Calculated properties

crystal & symmetry & functional & shear modulus (Hill average) [GPa] & Young's modulus (Hill average) [GPa] & elastic constant C11 [GPa] & elastic constant C12 [GPa] & elastic constant C13 [GPa] & elastic constant C33 [GPa] \\
\hline
GaVO4 & #82 & MACE-MPA-0+D3(BJ) (machine-learned potential) & 7.53 & 18.69 & 31.32 & -9.77 & 9.64 & 38.71 \\
NbMoCuAl3 & R3m & PET-OMAD-S (machine-learned potential) & 98.54 & 244.5 & 283.9 & 84.67 & 87.09 & 331.5 \\